Computed values

V$_2$SnO$_5$ (No. 36) was studied in r²SCAN, where its total magnetic moment per atom equals 0.0 μ_B/atom.

Within GGA-PBEsol, Sr$_2$ZrVO$_6$ (No. 123) (+1.5% biaxial strain in the (001) plane) is found to have a theoretical energy gap of 0.0 eV.